Simulation summary

formula; space group; system; measured; theory; remark; result
MgSiO3 post-perovskite; Cmcm; -3% biaxial strain in the (001) plane; unstrained MgSiO3 (clinoenstatite): refractive index = 1.654 (at 589 nm, single listed index); HSE06+BSE; -; "reflectivity at 589 nm 8.481 %; refractive index at a wavelength of 589 nm 1.822; refractive index at a wavelength of 193 nm 2.060; extinction coefficient k at 193 nm 0.000"
LiBiO2; #129; -; -; rev-vdW-DF2; -; "reflectivity at 589 nm 21.88 %; refractive index at a wavelength of 589 nm 2.689; extinction coefficient k at 589 nm 0.399; refractive index at a wavelength of 193 nm 1.871; extinction coefficient k at 193 nm 1.457"
CuAu-I ordered In0.5Ga0.5As; #115; -; -; WC; -; "reflectivity at 589 nm 40.91 %; refractive index at a wavelength of 589 nm 3.833; extinction coefficient k at 589 nm 1.610; refractive index at a wavelength of 193 nm 0.968; extinction coefficient k at 193 nm 2.400"
Au8Al; #12; -; -; TM; -; "reflectivity at 589 nm 65.18 %; refractive index at a wavelength of 589 nm 0.991; extinction coefficient k at 589 nm 2.724; refractive index at a wavelength of 193 nm 1.701; extinction coefficient k at 193 nm 1.444"
Hf2N (dihafnium nitride); #141; -; -; r²SCAN; -; "reflectivity at 589 nm 51.90 %; refractive index at a wavelength of 589 nm 2.819; extinction coefficient k at 589 nm 2.976; refractive index at a wavelength of 193 nm 2.087; extinction coefficient k at 193 nm 1.320"
La3Cu4Ge4; #217; -; -; PBEsol; -; "reflectivity at 589 nm 59.41 %; refractive index at a wavelength of 589 nm 2.796; extinction coefficient k at 589 nm 3.626; refractive index at a wavelength of 193 nm 1.074; extinction coefficient k at 193 nm 2.032"
IrGe; #62; P = 6 GPa; -; PBEsol; -; "reflectivity at 589 nm 42.88 %; refractive index at a wavelength of 589 nm 3.752; extinction coefficient k at 589 nm 1.922; refractive index at a wavelength of 193 nm 2.448; extinction coefficient k at 193 nm 2.571"
ScAl2C6; #191; lattice fixed to that of ScAl2B6; -; PBEsol; -; "reflectivity at 589 nm 74.95 %; refractive index at a wavelength of 589 nm 2.593; extinction coefficient k at 589 nm 5.338; refractive index at a wavelength of 193 nm 1.436; extinction coefficient k at 193 nm 2.200"
Mn3Fe3Ga2; Pmmm; -; -; r²SCAN; doubtful; "reflectivity at 589 nm 60.12 %; refractive index at a wavelength of 589 nm 3.068; extinction coefficient k at 589 nm 3.772; refractive index at a wavelength of 193 nm 1.663; extinction coefficient k at 193 nm 1.736"
MgHg5SeTe5; #156; -2.25% axial strain in the [1-100] direction; -; r²SCAN; doubtful: the k-mesh, or the interpolation on it, may be too coarse; "reflectivity at 589 nm 36.31 %; refractive index at a wavelength of 589 nm 3.392; extinction coefficient k at 589 nm 1.419"
Al5NAs2Sb2; #8; -; -; TPSS; -; "reflectivity at 589 nm 31.38 %; refractive index at a wavelength of 589 nm 3.509; extinction coefficient k at 589 nm 0.348; refractive index at a wavelength of 193 nm 1.170; extinction coefficient k at 193 nm 2.405"
A15 Nb3Si; Pm-3n; +2.4% biaxial strain in the (111) plane; -; PBEsol; -; "reflectivity at 589 nm 57.38 %; refractive index at a wavelength of 589 nm 3.654; extinction coefficient k at 589 nm 3.554; refractive index at a wavelength of 193 nm 1.822; extinction coefficient k at 193 nm 2.560"
CaZn7O12; Im-3; -; -; PBEsol; -; "reflectivity at 589 nm 63.29 %; refractive index at a wavelength of 589 nm 0.902; extinction coefficient k at 589 nm 2.492; refractive index at a wavelength of 193 nm 1.782; extinction coefficient k at 193 nm 0.375"
CdHfF6; #123; (001) plane strained biaxially by -1.5%; -; PBEsol; doubtful: the smearing may have much effect on the result; "reflectivity at 589 nm 2.628 %; refractive index at a wavelength of 589 nm 1.387; extinction coefficient k at 589 nm 0.004"
ordered Ga0.6Al0.4P0.8Sb0.2; #160; under biaxial strain of -2.25% in the (11-20) plane, other dimensions fixed; -; r²SCAN; -; "reflectivity at 589 nm 30.58 %; refractive index at a wavelength of 589 nm 3.473; extinction coefficient k at 589 nm 0.059; refractive index at a wavelength of 193 nm 1.563; extinction coefficient k at 193 nm 2.848"
NaCoRhF6; #149; lattice fixed to that of AgCoRhF6; -; HSE06; -; "reflectivity at 589 nm 4.384 %; refractive index at a wavelength of 589 nm 1.530; extinction coefficient k at 589 nm 0.000; refractive index at a wavelength of 193 nm 1.647; extinction coefficient k at 193 nm 0.013"